| Crystal | Case | Method | Carbon-iodine distance in the activated complex (bond being broken) [Å] | Rigid-slab imaginary frequency at the first-order saddle point, given as a positive number [cm⁻¹] | net QTAIM charge on the adsorbate in the transition state [e] | ΔE$_{ZPE}$‡ for the forward reaction [eV] |
|---|---|---|---|---|---|---|
| the reaction CH3CH2I* → C2H5* + I* on Ru(0001) precovered with 9.8 CO per nm² | 1.02 nm² cell | rev-vdW-DF2 | 3.28 | 34 | 0.38 | -0.06 |